{"formula": "sodium triniobate (NaNb3O8)", "sg": "C2/c", "xc": "PBEsol", "net magnetic moment μ [Bohr magnetons per atom]": 0.00}
{"formula": "sodium chromium chloride (Na2CrCl4)", "sg": "P21/c", "xc": "r²SCAN", "net magnetic moment μ [Bohr magnetons per atom]": 0.00}
{"formula": "manganese gallium silicide (MnGaSi)", "sg": "P4/nmm", "xc": "PBE", "net magnetic moment μ [Bohr magnetons per atom]": 0.53}
{"formula": "nickel osmium silicide (NiOs3Si4)", "sg": "R3", "xc": "r²SCAN", "net magnetic moment μ [Bohr magnetons per atom]": 0.00}
{"formula": "cesium palladium telluride (Cs2Pd3Te4)", "sg": "Fmmm", "xc": "r²SCAN", "net magnetic moment μ [Bohr magnetons per atom]": 0.00}
{"formula": "Hf-V-Sn compound HfV2Sn", "sg": "Fm-3m", "xc": "r²SCAN", "net magnetic moment μ [Bohr magnetons per atom]": 0.00}
{"formula": "orthorhombic sodium perchlorate", "sg": "Cmcm", "xc": "r²SCAN", "net magnetic moment μ [Bohr magnetons per atom]": 0.00}
{"formula": "Tl3GeTe3", "sg": "R-3", "xc": "r²SCAN", "net magnetic moment μ [Bohr magnetons per atom]": 0.00}
{"formula": "iron molybdenum fluoride (FeMoF6)", "sg": "I4/m", "xc": "r2SCAN+U", "net magnetic moment μ [Bohr magnetons per atom]": 0.25}
{"formula": "Hf-Pt-Al compound HfPtAl", "sg": "Pnma", "xc": "r²SCAN", "net magnetic moment μ [Bohr magnetons per atom]": 0.00}
{"formula": "KGdGeTe4", "sg": "P21", "xc": "r²SCAN", "remark": "the magnetic order is undecided", "net magnetic moment μ [Bohr magnetons per atom]": 0.00}
{"formula": "Co-Pd-Be compound CoPd2Be3", "sg": "P4/mmm", "xc": "r²SCAN", "net magnetic moment μ [Bohr magnetons per atom]": 0.00}
{"formula": "strontium cobalt hydride (Sr2CoH5)", "sg": "I4mm", "xc": "r²SCAN", "net magnetic moment μ [Bohr magnetons per atom]": 0.00}
{"formula": "lithium copper iodide (Li3CuI4)", "sg": "P-43m", "xc": "r²SCAN", "net magnetic moment μ [Bohr magnetons per atom]": 0.00}
{"formula": "CrV3O5F", "sg": "P1", "xc": "r2SCAN+rVV10", "net magnetic moment μ [Bohr magnetons per atom]": 0.00}
{"formula": "Nb-V-Mo-Fe compound Nb2V3MoFe3", "sg": "Imma", "xc": "r²SCAN", "net magnetic moment μ [Bohr magnetons per atom]": 0.59}
{"formula": "LiMnAsO4", "sg": "Pc", "xc": "r2SCAN+U", "net magnetic moment μ [Bohr magnetons per atom]": 0.00}
{"formula": "cesium gold rhodium iodide (Cs2AuRhI6)", "sg": "Fm-3m", "xc": "r2SCAN+rVV10", "net magnetic moment μ [Bohr magnetons per atom]": 0.00}
{"formula": "BaCu2SnSe4", "sg": "Ama2", "xc": "PBE", "net magnetic moment μ [Bohr magnetons per atom]": 0.00}
{"formula": "calcium bismuth iodide (CaBiI3)", "sg": "C2/m", "xc": "r2SCAN+rVV10", "net magnetic moment μ [Bohr magnetons per atom]": 0.00}
{"formula": "RbNa(NO3)2", "sg": "Cm", "xc": "r²SCAN", "net magnetic moment μ [Bohr magnetons per atom]": 0.00}
{"formula": "Hf-Mo-Re compound Hf3MoRe5", "sg": "P-3m1", "xc": "r²SCAN", "net magnetic moment μ [Bohr magnetons per atom]": 0.00}
{"formula": "CoF3", "sg": "Ibam", "xc": "HSE06", "net magnetic moment μ [Bohr magnetons per atom]": 0.00}
{"formula": "lithium hexachloroniobate (LiNbCl6)", "sg": "R3", "xc": "r2SCAN+rVV10", "net magnetic moment μ [Bohr magnetons per atom]": 0.00}